Computed values

Compound & Space group & Functional & Distance to the next valence band [eV] \\
\hline
Na2In2SiS6 & Cc & r2SCAN & 0.00 \\
tetragonal KLaSe$_{4}$ & P4/nbm & r2SCAN+rVV10 & 0.39 \\
orthorhombic ZnSnSbP & I2$_{1}$2$_{1}$2$_{1}$ & r2SCAN+rVV10 & 0.04 \\
C15H13Br4NO4 & P-1 & r2SCAN+rVV10 & 0.25 \\